{"formula": "amorphous TiO2", "case": "reaction Ti-O + H2S → Ti-SH + H-O of one molecule with one Ti-O bond, at one 2.08 Å bond picked for a low transition state and for a low product, with the attacked Ti bonded to 5 O, and the leaving O to 2 Ti at an angle of 143° to the bond", "xc": "transition-state theory on r2SCAN+rVV10", "remark": "not checked against measurements; a learned potential made the glass; other bonds change too; the search is unsure in glasses with a metal; the attacked bond doesn't fully break; includes a lasting rearrangement of the glass; no tunnelling or back reaction", "base-10 logarithm of the per-bond reaction rate in s⁻¹ under equilibrium with the gas phase (p = 1 bar, T = 400 °C)": -1.2, "base-10 logarithm of the per-bond reaction rate in s⁻¹ under equilibrium with the gas phase (p = 1 bar, T = 900 °C)": 1.4}
{"formula": "Mo at the Σ7 (321)[-111] symmetric tilt grain boundary in fcc Rh", "case": "substituting for Rh, 1.23 solute atoms per nm²", "xc": "r2SCAN + Landauer transport", "remark": "this method missed its lab check on pure metals' clean boundaries; the solute hardly binds there; the solute's site lies off the boundary plane; may not be converged", "RA_doped − RA_clean [fΩ m²]": 0.046, "areal resistance [fΩ m²]": 0.549, "average electron reflection coefficient [%]": 55.9, "Landauer conductance per unit area [×10¹⁵ S/m²]": 1.018}
{"formula": "a-In–Ga–Zn–O with cation ratio In:Ga:Zn = 2:1:3", "case": "In atom (with a share of the trapped electrons; neighbours O at 2.15, 2.24, 2.32 and 2.34 Å; nearest metal In at 3.35 Å; 1.91 Å from the defect) at an O vacancy (charge 0; the missing O was bonded to 3 In and 1 Zn; nearest metals In at 1.9 Å, Zn at 2.3 Å, In at 2.4 Å, In at 2.5 Å and Zn at 2.8 Å)", "xc": "DFT (r2SCAN)", "remark": "a learned potential made the glass; it may ionize in a larger cell", "number of s electrons gained within the atom's sphere on introducing the defect": 0.15}
{"formula": "O vacancy near the amorphous SiO2/β-Ga2O3(-201) interface", "case": "1.7 Å into the β-Ga2O3 from interface 1, total charge 0, reaction: the O vacancy + H2 → 2 H on its cations", "xc": "HSE06 + transition-state theory with a kT/h prefactor", "remark": "one path at one site in one model; not checked against measurements", "log10 of the ZPE-corrected forward rate constant in s⁻¹ at 125 °C": 2.1, "log10 of the ZPE-corrected forward rate constant in s⁻¹ at 400 °C": 6.8, "common logarithm of the zero-point-corrected back-reaction rate in s⁻¹ at 125 °C": -12.8, "common logarithm of the zero-point-corrected back-reaction rate in s⁻¹ at 400 °C": -2.0}
{"formula": "IrSi", "sg": "Pnma", "case": "Zr migration by the vacancy mechanism, on Ir's site, paired with a vacancy of Ir, axes b < a < c", "xc": "optB86b-vdW on r2SCAN geometries", "remark": "not checked against measurements; activation energies built on it missed their lab check", "energy barrier for migration parallel to [010] [eV]": 2.46, "upper bound on the 3D migration barrier [eV]": 3.05, "highest saddle-point energy for solute jumps, relative to the most stable solute–vacancy pair [eV]": 2.46}
{"formula": "previously adsorbate-free (001) face of monoclinic-phase WO3 in which 3.7 oxygen atoms per nm² have been exchanged for sulfur", "case": "in-plane supercell area: 1.08 nm2", "xc": "r2SCAN+rVV10", "highest occupied energy level in the top half of the slab with respect to vacuum [eV]": -7.33, "E_CBM − E_vac for the slab's top half [eV]": -6.08}
{"formula": "initially bare tetragonal SrTiO3(001), SrO-ended, after replacing 2.5 O per nm² by S", "case": "reaction O(surface) + 1/2 S2(g) → S(surface) + 1/2 O2(g), 1.21 nm² cell", "xc": "rev-vdW-DF2//r2SCAN+rVV10", "remark": "not checked against measurements", "average ΔE of reaction over the coverage range from zero to the present coverage [eV]": 0.66}
{"formula": "bare Pd(111) surface", "case": "surface Pd atom (bonded to H and 9 Pd, and to Si of the adsorbate; 0.1 Å above the adsorbate-free surface's top heavy atom) beside reacted SiH(NMe2)3 (split into C6H18N3Si (on Pd) and H (on Pd)), surface concentration Γ = 0.95 nm⁻²", "xc": "r2SCAN+rVV10", "remark": "other products may be lower", "bond distance R(Pd–H) [Å]": 1.83, "smallest bond length d(Pd–Pd) [Å]": 2.76, "upper end of the Pd–Pd bond-length range [Å]": 2.85, "distance from surface Pd to the bonded Si atom of the adsorbate [Å]": 2.31}
{"formula": "Al diffusion along the coincidence interface of Mo(110) with Ti-terminated TiN(111)", "case": "14:13 surface unit cells, twist angle 0.8°, in-plane strain in TiN of 0.2% and -2.7%", "xc": "RPBE", "remark": "the same calculation in r2SCAN missed its lab check; an idealized interface; may depend on the cell's width", "minimum activation energy over directions, referenced to bulk diffusion [eV]": -0.28, "activation enthalpy of s·δ·Dgb relative to volume diffusion, lowest-energy direction [eV]": -0.40}
{"formula": "cubic MgZn3Se4", "sg": "P-43m", "case": "point defect Co_i, chemically ordered alloy", "xc": "r2SCAN with HSE06 band edges", "remark": "a lower state may be missing; such peaks were too low in GaN", "vertical emission energy for radiative electron capture by the +2 state [eV]": 1.44}
{"formula": "CH3NCH2* on Si-terminated Mo3Si(110) precovered with 17.7 Si*/nm²", "case": "periodic surface cell of 1.35 square nanometres", "xc": "optB88-vdW//rev-vdW-DF2", "remark": "the same calculation in rev-vdW-DF2 missed its lab check on clean surfaces; the search may have missed a lower arrangement of the layer", "adsorption energy (negative values indicate binding) [eV]": -2.06, "change in adsorption energy relative to the clean surface (positive = weaker binding) [eV]": -0.39}
{"formula": "β-Ga2O3", "sg": "C2/m", "case": "Mg_Ga-Sn_Ga complex, ground-state structure at each charge state q", "xc": "hybrid DFT (HSE06)", "remark": "not checked against measurements", "relaxation volume (charge state +1, electron reservoir at the VBM) [Å3]": 10.0, "charge-state +1 relaxation volume, Fermi level pinned to the conduction band edge [Å3]": 17.4}